Al_Ru substitution at the CSL Σ9 (221)[1-10] symmetric tilt boundary in RuAl (CsCl structure), on an Ru site 2.9 Å from the boundary plane, one antisite atom per 0.80 nm² | r2SCAN meta-GGA (remark: not checked against measurements) | E_seg vs. substitutional solute in bulk RuAl (E_seg < 0: segregation favored): -0.54 eV
Ti in place of Ru at the RuAl(110) / TaN(0001) (WC-type, Ta-terminated) coincidence interface, A = 1.51 nm² per solute, coincidence lattice of 6:10 surface meshes, azimuthal rotation 24.7°, TaN strained by 1.6% and -0.5% | DFT (PBEsol) (remark: not checked against measurements; an idealized interface, with no sites tried inside the TaN) | segregation energy at the most stable site, relative to a substitutional site in bulk RuAl (negative = favorable segregation): -0.01 eV